Computed values

With MS-PBEl, we obtain for MgCd4ZnTe6 (P3m1) (remark: doubtful: it includes the strain energy of another functional's geometry) a formation energy of -0.52 eV per atom.
With PET-OMat-S (machine-learned potential), we obtain for AlCo$_2$MnSc$_2$ (C2/m, #12) an isotropic shear modulus μ (Hill approximation) of 51.87 GPa, an E$_{VRH}$ of 133.4 GPa, a Γ-point frequency of the computational cell's topmost phonon branch of 399.4 cm⁻¹, a ΔE$_{mix}$ vs. R$\bar{3}$m Sc$_2$Mn$_3$Al and R$\bar{3}$m Sc$_2$Co$_3$Al of -6.392 meV per atom, a Poisson's ratio (Hill) of 0.285 and a speed of sound (longitudinal, polycrystalline) of 5.637 km/s.
With HSE, we obtain for YSc3CNS2 (C2/m) a formation energy of -1.76 eV per atom.
Calculations on TaAs$_2$ (I4/mmm, #139) with PET-OMat-S (machine-learned potential) yield a volume per atom of 17.0 Å³ per atom.
Calculations on I on the Te site (site 1 of 3) in AlBa$_2$Te$_4$ (P2$_1$/m, #11) (sublattice concentration 1/16) with HSE (remark: doubtful: this method may have relaxed the cell to another structure than the given one) yield a mean density of states in a window of roughly ±0.4 eV centred on E$_F$ of 0.086 states/eV per atom.
With LDA, we obtain for the (110) CrMo$_3$ surface (P4/mmm, #123) (thickness t = 6.5 Å) (remark: doubtful: it includes the strain energy of another functional's geometry) a surface energy of 3.27 J/m2.
Calculations on PNO (Cc, #9) with HSE yield a computed largest gap near E$_F$ of 6.718 eV and a computed E$_{gap}$ (HOMO-LUMO) of 6.718 eV.
Calculations on Zn on the Ni site in CuNi$_3$S$_8$ (R$\bar{3}$, #148) (sublattice concentration 1/6) with HSE (remark: doubtful: the cells may be in different spin or electronic states, so their differences needn't come from the stated change) yield a mean density of states in a window of roughly ±0.4 eV centred on E$_F$ of 0.095 states/eV per atom.
Calculations on neutral antisite S on the Se sublattice (site 2 of 4) in Sn$_5$S$_6$Se$_4$ (P3m1, #156) (45-atom simulation cell, with respect to the elemental phases) with rVV10 yield a defect formation enthalpy ΔH$_f$ of -0.35 eV.
Calculations on the (001) Cs$_2$Po$_5$ surface (C2/m, #12) (thickness t = 15.9 Å) with vdW-DF-C09 yield an ionization potential (IP) of 3.00 eV.
Calculations on the (010) GaInSe$_3$ surface (Cc, #9) (thickness t = 11.9 Å) with r²SCAN yield an ionization potential (IP) of 6.05 eV.
With r2SCAN+SOC, we obtain for a neutral vacancy on the Pt sublattice (site 4 of 5) in Zn$_3$AgPt$_{12}$ (P4/mmm, #123) (periodic cell with 32 atoms) a mean density of states in a window of roughly ±0.4 eV centred on E$_F$ of 0.735 states/eV per atom.